DFT (PBE) run on AuGa2 (No. 225), (111) facet, 14.1 Å thick film finished: density of electronic states g(E) within roughly 0.2 eV on either side of the Fermi level = 0.369 states/eV per atom
DFT (PBE) run on L12 Fe3Pt, (111) facet, 8.6 Å thick film (remark: doubtful) finished: density of electronic states g(E) within roughly 0.2 eV on either side of the Fermi level = 1.214 states/eV per atom
r2SCAN+SOC run on thorium dodecaboride (ThB12) (No. 225), (001) facet, 3.8 Å thick film (remark: doubtful) finished: density of electronic states g(E) within roughly 0.2 eV on either side of the Fermi level = 0.136 states/eV per atom
DFT (PBE) run on VPtNi (No. 44) finished: density of electronic states g(E) within roughly 0.2 eV on either side of the Fermi level = 0.841 states/eV per atom, average Fermi velocity = 3.464 10⁵ m/s
DFT (PBEsol) run on elemental bismuth (Bi), (0001) thin film, ≈8 Å thick, Bi → In substitution at the outermost Bi sites (remark: doubtful) finished: density of electronic states g(E) within roughly 0.2 eV on either side of the Fermi level = 0.397 states/eV per atom
r2SCAN+rVV10 run on C49 titanium disilicide, (001) facet, 3.6 Å thick film (remark: doubtful) finished: density of electronic states g(E) within roughly 0.2 eV on either side of the Fermi level = 0.617 states/eV per atom
DFT (PBE) run on VWN2 (No. 187), (11-20) facet, 4.2 Å thick film finished: density of electronic states g(E) within roughly 0.2 eV on either side of the Fermi level = 0.987 states/eV per atom
DFT (PBE) run on distrontium nitride (Sr2N) (No. 166), (11-20) facet, 5.7 Å thick film finished: density of electronic states g(E) within roughly 0.2 eV on either side of the Fermi level = 0.630 states/eV per atom